[DFT (r2SCAN)] MgPbO3 [R3c, rhombohedral]: calculated density = 7.70 g/cm3, formation energy with respect to competing phases = -11 meV atom⁻¹, cohesive energy of the solid = 4.40 eV/atom
[DFT-PBEsol] Pb3Zr5O [P63/mcm, hexagonal]: calculated density = 10.10 g/cm3, formation energy with respect to competing phases = 27 meV atom⁻¹, density of states at the Fermi level = 0.51 per eV per atom
[r²SCAN+rVV10] InTlTeO6 [P42nm, tetragonal]: calculated density = 7.85 g/cm3, formation energy with respect to competing phases = 45 meV atom⁻¹, cohesive energy of the solid = 4.03 eV/atom
[DFT (r2SCAN)] InZn3Co12N3 [P4mm, tetragonal]: calculated density = 8.56 g/cm3, formation energy with respect to competing phases = 49 meV atom⁻¹, cohesive energy of the solid = 4.09 eV/atom, density of states at the Fermi level = 0.43 per eV per atom
[hybrid DFT (HSE06)] Ga2O3 [C2/c, monoclinic]: calculated density = 6.00 g/cm3, formation energy with respect to competing phases = 34 meV atom⁻¹ [expt.: Ga2O3 (alpha, R-3c): density 6.44 g/cm³]
[DFT (r2SCAN)] CoNi2Si [P4/mmm, tetragonal]: calculated density = 8.13 g/cm3, formation energy with respect to competing phases = 69 meV atom⁻¹, cohesive energy of the solid = 5.00 eV/atom, density of states at the Fermi level = 0.32 per eV per atom
[DFT (r2SCAN)] Ta3C [R-3m, rhombohedral]: calculated density = 15.30 g/cm3, formation energy with respect to competing phases = 98 meV atom⁻¹, cohesive energy of the solid = 8.30 eV/atom, density of states at the Fermi level = 0.44 per eV per atom
[DFT (r2SCAN)] Pt4ThK [F-43m, cubic]: calculated density = 15.02 g/cm3, cohesive energy of the solid = 5.70 eV/atom, density of states at the Fermi level = 0.761 per eV per atom
[r²SCAN+rVV10] Sc4AlZrN4 [P63/mmc]: calculated density = 4.41 g/cm3, formation energy with respect to competing phases = 73 meV atom⁻¹, cohesive energy of the solid = 6.42 eV/atom, density of states at the Fermi level = 0.28 per eV per atom
[DFT (r2SCAN)] SnZr11N16 [Pm, monoclinic]: calculated density = 6.41 g/cm3, formation energy with respect to competing phases = 33 meV atom⁻¹, cohesive energy of the solid = 6.71 eV/atom
[r²SCAN+rVV10] Ga2KAsS2 [P-4m2, tetragonal]: calculated density = 3.85 g/cm3, formation energy with respect to competing phases = 77 meV atom⁻¹, cohesive energy of the solid = 3.60 eV/atom
[r²SCAN+rVV10] BaScSi [P4/nmm]: calculated density = 4.03 g/cm3, formation energy with respect to competing phases = 47 meV atom⁻¹, cohesive energy of the solid = 4.34 eV/atom, density of states at the Fermi level = 0.44 per eV per atom
[r²SCAN+rVV10] InCuTe2 [P212121, orthorhombic]: calculated density = 6.08 g/cm3, cohesive energy of the solid = 3.22 eV/atom [expt.: InCuTe2 (I-42d): cohesive energy 2.78 eV per atom (mass spectrometry); InCuTe2 (chalcopyrite, I-42d): density 6 g/cm³]
[DFT (r2SCAN)] WTeSe [Pnnm, orthorhombic]: calculated density = 8.81 g/cm3, formation energy with respect to competing phases = 31 meV atom⁻¹, cohesive energy of the solid = 4.59 eV/atom
[r²SCAN+rVV10] YB3O6 [C2/c, monoclinic]: calculated density = 3.81 g/cm3, formation energy with respect to competing phases = 6 meV atom⁻¹, cohesive energy of the solid = 7.05 eV/atom
[r²SCAN+rVV10] BiSnCo3 [Pnma, orthorhombic]: calculated density = 10.55 g/cm3, formation energy with respect to competing phases = 256 meV atom⁻¹, cohesive energy of the solid = 3.94 eV/atom, density of states at the Fermi level = 0.25 per eV per atom
[DFT (r2SCAN)] Al16Pd5Ru2Hf6 [I4/mmm, tetragonal]: calculated density = 7.99 g/cm3, formation energy with respect to competing phases = 0 meV atom⁻¹, cohesive energy of the solid = 5.18 eV/atom, density of states at the Fermi level = 0.38 per eV per atom
[DFT (r2SCAN)] BiAs3O6 [Pc, monoclinic]: calculated density = 5.44 g/cm3, formation energy with respect to competing phases = 9 meV atom⁻¹, cohesive energy of the solid = 4.09 eV/atom
[DFT (r2SCAN)] Al3Ni2Mn [P-3m1, trigonal]: calculated density = 5.55 g/cm3, formation energy with respect to competing phases = 59 meV atom⁻¹, cohesive energy of the solid = 4.38 eV/atom, density of states at the Fermi level = 0.35 per eV per atom
[r²SCAN+rVV10] rock-salt YAs [Fm-3m, cubic]: calculated density = 5.56 g/cm3, cohesive energy of the solid = 5.53 eV/atom, density of states at the Fermi level = 0.08 per eV per atom [expt.: density 5.59 g/cm³ (298 K), cohesive energy 1043 kJ/mol (heats of formation)]
[DFT (r2SCAN)] GeMoO4 [I41md]: calculated density = 6.18 g/cm3, formation energy with respect to competing phases = 79 meV atom⁻¹, cohesive energy of the solid = 5.34 eV/atom, density of states at the Fermi level = 0.12 per eV per atom
[DFT (r2SCAN)] Ta5Tm6C11 [C2/m, monoclinic]: calculated density = 12.00 g/cm3, formation energy with respect to competing phases = 30 meV atom⁻¹, density of states at the Fermi level = 0.18 per eV per atom
[DFT (r2SCAN)] PtSbAs [Pnma, orthorhombic]: calculated density = 9.68 g/cm3, cohesive energy of the solid = 4.12 eV/atom, density of states at the Fermi level = 0.18 per eV per atom
[r²SCAN+rVV10] Bi3Sb2S2 [R-3m, rhombohedral]: calculated density = 7.59 g/cm3, formation energy with respect to competing phases = 210 meV atom⁻¹, cohesive energy of the solid = 2.78 eV/atom, density of states at the Fermi level = 0.51 per eV per atom